Calculated properties

Crystal & Symmetry & System & experiment & Theory & Remark & Theoretical VBM–CBM gap [eV] \\
\hline
Ba3Se2Po & P-3m1 & (10-10) facet, film 12.3 angstroms in thickness & - & optB88-vdW & - & 0.9 \\
monoclinic wolframite-type CuWO4 & P2/c & (010) facet, film 5.5 angstroms in thickness & CuWO4 (phase not stated): band gap = 2.3 eV (approximate, n-type) & HSE06 & not the ground state & 2.8 \\
Hf2Te3SCl4 & Cm & - & - & HSE06+D3(BJ) & - & 1.2 \\
CsSrBi & P4/nmm & (100) surface, 11.4 Å film & - & HSE06 & - & 1.0 \\
PtGe2 & Fm-3m & (111) facet, film 10.4 angstroms in thickness & bulk PtGe2 (Pnnm): band gap = 0 eV (metallic, no gap) & PBEsol & - & 0.0 \\
CuFeCoSn2 & Pmma & - & - & HSE06 & - & 0.0 \\
Ag2GaBO4 & I-4 & (100) facet, film 4.8 angstroms in thickness & - & PBEsol & - & 0.6 \\
bct Sn & I4/mmm & (001) facet, film 11.8 angstroms in thickness & bulk Sn (α, Fd-3m): band gap = 0.0 eV (0 K) & optB86b-vdW & - & 0.0 \\